Calculated properties

With GGA-PBE, we obtain for the (11-20) facet of ordered AlP0.2As0.8 (R3m) (d_slab = 4.0 Å) an E_vac − E_CBM of 3.71 eV. With GGA-PBEsol, we obtain for the (100) facet of MgTa2O6 (P42/mnm) (d_slab = 9.5 Å) an E_vac − E_CBM of 4.85 eV. Calculations on a two-dimensional crystal of GeBiSbSe4 (R3m) (1 ML) with r²SCAN+rVV10 (remark: doubtful) yield an E_vac − E_CBM of 5.70 eV. Calculations on the (100) facet of LaAlO3 (I4/mcm) (d_slab = 10.8 Å) with GGA-PBE yield an E_vac − E_CBM of 2.36 eV. Calculations on the (010) facet of ordered Ge0.5Si0.5O2 (Cmmm) (d_slab = 9.2 Å) with GGA-PBE yield an E_vac − E_CBM of 5.41 eV. With HSEsol, we obtain for the (11-20) facet of CdS (P63/mmc) (d_slab = 3.8 Å) an E_vac − E_CBM of 4.06 eV. In experiments on CdS (wurtzite, P63mc), the electron affinity is 4.73 eV. Calculations on the (001) facet of GeO2 (C2/m) (d_slab = 19.2 Å) with r²SCAN+D3(BJ) yield an E_vac − E_CBM of 5.67 eV. Calculations on a (11-20) thin film of ordered In0.5Ga0.5N (thickness ≈ 8 Å, indices referred to the ordered cell, Al substituted for the outermost In) with GGA-PBEsol yield an E_vac − E_CBM of 4.28 eV. With GGA-PBE, we obtain for a sheet of Pt2SeSTe2 (remark: doubtful) an E_vac − E_CBM of 4.94 eV. Calculations on the (11-20) facet of In3PSb2 (P3m1) (d_slab = 4.5 Å) with GGA-PBEsol yield an E_vac − E_CBM of 3.72 eV. Calculations on the (11-20) facet of InYAl2N4 (P3m1) (d_slab = 8.5 Å) with r²SCAN yield an E_vac − E_CBM of 2.85 eV. With GGA-PBE, we obtain for the (100) surface of monoclinic AlGaO3 (C2/m) (17.7 Å film) an E_vac − E_CBM of 3.76 eV.